formula; symmetry; method; formation energy [eV per atom]
AgIn4AlTe8; P-42m; r2SCAN; -0.4